DFT results

V5Se4 (001) surface [C2/m], top layer Se, then V by DFT-r2SCAN -> azimuthally averaged tensile surface stress 0.0 N/m
Ag5KS3 [P-62c], vacancy on the K sublattice, at (0, 0, 0) on Wyckoff site 2a, growth optimized to form this defect by r²SCAN with HSE06 band edges -> E_form (E_F at midgap) 0.50 eV